First-principles data

Sn-doped HfO₂ (isolated dopant, Δμ(O) = −3 eV) by HSE06 hybrid DFT (remark: Fermi level 2 eV below the conduction edge) -> formation energy E_f 0.601 eV